Task: estimate the HSE03 result for PdPtNi4B2 [Pm].
Answer: DOS within ~0.4 eV of E$_F$ 0.448 states/eV per atom

Task: estimate the PBEsol result for a neutral Cu-on-Ni antisite defect (site 3 of 3) in Y$_2$Ni$_4$CuP$_3$ [P-4m2] (40-atom cell).
Answer: DOS within ~0.4 eV of E$_F$ 0.527 states/eV per atom

Q: What does r²SCAN give for a substitutional Cl impurity at the N site in TaMoN [P4/nmm] (1 in 8)?
A: The DOS within ~0.4 eV of E$_F$ is 0.310 states/eV per atom.

Task: estimate the LDA result for Sb substituting for Ir in A15 V3Ir [Pm-3n] (1 in 8).
Answer: DOS within ~0.4 eV of E$_F$ 0.926 states/eV per atom

Task: estimate the LDA result for Y$_2$TaNbSe$_8$ [C2].
Answer: DOS within ~0.4 eV of E$_F$ 0.113 states/eV per atom

Q: What does PBEsol give for La3Cu2Zn7 [C2/m]?
A: The DOS within ~0.4 eV of E$_F$ is 0.615 states/eV per atom.

Task: estimate the PBEsol result for a neutral Ca vacancy (16-fold site) in Ca3Ag2Al7 [R-3m] (48-atom cell).
Answer: DOS within ~0.4 eV of E$_F$ 0.407 states/eV per atom

Q: What does HSE06 give for a substitutional Nb impurity at the In site in B2 PdIn (1 in 16)?
A: The DOS within ~0.4 eV of E$_F$ is 0.368 states/eV per atom.

Q: What does HSEsol give for a neutral N-site vacancy (site 2 of 4) in W$_2$N$_3$ [Cm] (30-atom cell)?
A: The DOS within ~0.4 eV of E$_F$ is 0.136 states/eV per atom.

Q: What does HSE06 give for Pt$_4$Pd$_7$Ni [P-3m1]?
A: The DOS within ~0.4 eV of E$_F$ is 0.652 states/eV per atom, the spin polarisation of the electronic states near the Fermi level is -44.28 % and the maximum local spin moment is 1.365 Bohr magnetons.

Q: What does PBEsol give for a substitutional Au impurity at the Co site in γ′-TaCo$_3$ (1 in 24)?
A: The DOS within ~0.4 eV of E$_F$ is 1.027 states/eV per atom.

Task: estimate the PBEsol result for SnGe$_2$Si$_4$ [P1].
Answer: DOS within ~0.4 eV of E$_F$ 0.141 states/eV per atom